Simulation summary

Q: What does HSE give for amorphous Ge35Te65 (remark: a learned potential made the glass)?
A: The calculated gap without tail states is 1.21 eV.

Task: estimate the r²SCAN+rVV10 result for glassy B–C–N–H (44 at.% B, 7 at.% C, 41 at.% N and 8 at.% H, density 2.928 g/cm³) (remark: a learned potential made the glass).
Answer: Young's modulus 450 GPa, mean coordination 3.62, mean bond length 1.529 Å, formation energy -0.660 eV/atom and pressure 13 GPa

Q: What does r²SCAN+rVV10 give for amorphous Si oxynitride with 15% N (remark: a learned potential made the glass)?
A: The density is 2.413 g/cm³, the Young's modulus is 96.5 GPa, the mean coordination of the cations is 3.99, the mean bond length is 1.646 Å and the formation energy is -2.60 eV/atom.

Q: What does r²SCAN give for glassy P$_{0.15}$Se$_{0.25}$S$_{0.6}$ (remark: a learned potential made the glass)?
A: The static dielectric constant is 6.53.

Q: What does r²SCAN+rVV10 give for glassy Se$_{0.9}$Si$_{0.1}$ (remark: a learned potential made the glass)?
A: The density is 3.963 g/cm³, the Young's modulus is 12.0 GPa, the mean coordination is 2.20, the mean bond length is 2.336 Å and the formation energy is -0.0604 eV/atom.

Task: estimate the r²SCAN with HSE06's shift result for glassy Hf$_{0.53}$Pb$_{0.24}$Zn$_{0.23}$O$_{1.53}$ (remark: a learned potential made the glass).
Answer: calculated Tauc gap 3.53 eV and refractive index at 633 nm 2.173

Task: estimate the r²SCAN+rVV10 result for glassy B$_{0.32}$C$_{0.51}$N$_{0.17}$ (density 2.751 g/cm³) (remark: a learned potential made the glass).
Answer: Young's modulus 415 GPa, mean coordination 3.56, mean bond length 1.535 Å, formation energy 0.0733 eV/atom and pressure 5.9 GPa

Q: What does r²SCAN+rVV10 give for glassy Ga$_{0.12}$Ge$_{0.07}$Te$_{0.43}$S$_{0.38}$ (remark: a learned potential made the glass)?
A: The density is 4.467 g/cm³, the Young's modulus is 23.0 GPa, the mean coordination is 2.56, the mean bond length is 2.471 Å and the formation energy is -0.205 eV/atom.

Q: What does r²SCAN with HSE06's shift give for glassy As$_{0.05}$Sb$_{0.35}$Te$_{0.25}$Se$_{0.35}$ (remark: a learned potential made the glass)?
A: The refractive index at 1550 nm is 3.920.

Task: estimate the r²SCAN result for non-crystalline Co$_{0.58}$Fe$_{0.26}$Ta$_{0.06}$B$_{0.1}$ (remark: a learned potential made the glass).
Answer: density 9.115 g/cm³, mean coordination 12.5, mean bond length 2.511 Å and formation energy 0.0296 eV/atom

Task: estimate the r²SCAN result for glassy Ge$_{0.15}$P$_{0.15}$Te$_{0.35}$Se$_{0.35}$ (remark: a learned potential made the glass).
Answer: static dielectric constant 14.5

Q: What does r²SCAN+rVV10 give for glassy SiMgO$_{x}$N$_{y}$ (Si:Mg = 92:8, O:N = 83:17) (remark: a learned potential made the glass)?
A: The density is 2.466 g/cm³, the Young's modulus is 92.3 GPa, the mean coordination of the cations is 4.06, the mean bond length is 1.687 Å and the formation energy is -2.58 eV/atom.

Task: estimate the r²SCAN+rVV10 result for amorphous La95Ba5 oxide (remark: a learned potential made the glass).
Answer: density 6.114 g/cm³, Young's modulus 71.5 GPa, mean coordination of the cations 6.09, mean bond length 2.453 Å and formation energy -3.60 eV/atom

Task: estimate the r²SCAN result for glassy B–N–H (46 at.% B, 46 at.% N and 8 at.% H, density 2.595 g/cm³) (remark: a learned potential made the glass).
Answer: static dielectric constant 7.59

Task: estimate the r²SCAN with HSE06's shift result for glassy La$_{0.6}$Nb$_{0.4}$O$_{1.9}$ (remark: a learned potential made the glass).
Answer: calculated Tauc gap 4.71 eV and refractive index at 633 nm 2.078

Q: What does r²SCAN with HSE06's shift give for glassy Si$_{0.11}$C$_{0.33}$O$_{0.06}$H$_{0.5}$ (density 2.115 g/cm³) (remark: a learned potential made the glass; this method failed a lab check: refractive index)?
A: The refractive index at 633 nm is 2.073.

Q: What does r²SCAN with HSE06's shift give for glassy Ge$_{0.1}$Sb$_{0.25}$Te$_{0.1}$Se$_{0.55}$ (remark: a learned potential made the glass; this method failed a lab check: Tauc gap, between like materials)?
A: The calculated Tauc gap is 1.44 eV.

Q: What does r²SCAN with HSE06's shift give for glassy La$_{0.7}$Ba$_{0.3}$O$_{1.35}$ (remark: a learned potential made the glass)?
A: The calculated Tauc gap is 4.57 eV and the refractive index at 633 nm is 2.024.

Q: What does r²SCAN with HSE06's shift give for glassy Ti$_{0.8}$Nb$_{0.12}$Pb$_{0.08}$O$_{1.98}$ (remark: a learned potential made the glass)?
A: The calculated Tauc gap is 3.92 eV and the refractive index at 633 nm is 2.397.

Task: estimate the r²SCAN result for glassy Si–N–H (33 at.% Si, 17 at.% N and 50 at.% H, density 2.175 g/cm³) (remark: a learned potential made the glass).
Answer: static dielectric constant 7.64

Q: What does r²SCAN with HSE06's shift give for glassy Sn$_{0.15}$Ag$_{0.1}$Sb$_{0.25}$Se$_{0.5}$ (remark: a learned potential made the glass)?
A: The refractive index at 1550 nm is 3.936.

Q: What does HSE give for glassy Si$_{0.74}$Mg$_{0.26}$O$_{1.74}$ (remark: a learned potential made the glass)?
A: The calculated gap with tail states is 5.47 eV.

Task: estimate the r²SCAN with HSE06's shift result for glassy Zn$_{0.32}$Sn$_{0.26}$In$_{0.23}$Mg$_{0.19}$O$_{1.375}$ (remark: a learned potential made the glass).
Answer: refractive index at 633 nm 2.040

Q: What does r²SCAN+rVV10 give for amorphous Sb5Te45Se43S7 (remark: a learned potential made the glass)?
A: The density is 5.051 g/cm³, the Young's modulus is 16.6 GPa, the mean coordination is 2.18 and the formation energy is 0.0779 eV/atom.

Task: estimate the r²SCAN+rVV10 result for glassy Zr$_{0.51}$Ti$_{0.32}$La$_{0.17}$O$_{1.915}$ (remark: a learned potential made the glass).
Answer: density 5.240 g/cm³, Young's modulus 120 GPa, mean coordination of the cations 6.40, mean bond length 2.161 Å and formation energy -3.59 eV/atom

Task: estimate the r²SCAN with HSE06's shift result for glassy Ge$_{0.06}$As$_{0.44}$Sb$_{0.13}$Te$_{0.37}$ (remark: a learned potential made the glass).
Answer: refractive index at 1550 nm 4.483

Task: estimate the r²SCAN with HSE06's shift result for glassy In$_{0.11}$Ge$_{0.25}$Si$_{0.05}$Se$_{0.59}$ (remark: a learned potential made the glass).
Answer: refractive index at 1550 nm 2.776

Task: estimate the r²SCAN with HSE06's shift result for glassy Ag$_{0.18}$As$_{0.2}$Se$_{0.62}$ (remark: a learned potential made the glass; this method failed a lab check: Tauc gap, between like materials).
Answer: calculated Tauc gap 0.968 eV

Task: estimate the r²SCAN result for amorphous Zr-Ti-Nb-O (cation ratio Zr:Ti:Nb = 50:40:10) (remark: a learned potential made the glass).
Answer: static dielectric constant 25.0

Task: estimate the r²SCAN with HSE06's shift result for glassy Al$_{0.7}$Mg$_{0.14}$B$_{0.08}$Si$_{0.08}$O$_{1.47}$ (remark: a learned potential made the glass).
Answer: calculated Tauc gap 5.55 eV and refractive index at 633 nm 1.643

Task: estimate the r²SCAN with HSE06's shift result for glassy Sn$_{0.35}$Ge$_{0.3}$W$_{0.2}$Zn$_{0.15}$O$_{2.05}$ (remark: a learned potential made the glass).
Answer: calculated Tauc gap 3.75 eV and refractive index at 633 nm 1.922

Task: estimate the r²SCAN with HSE06's shift result for glassy Ge$_{0.5}$Se$_{0.16}$S$_{0.34}$ (remark: a learned potential made the glass).
Answer: refractive index at 1550 nm 3.312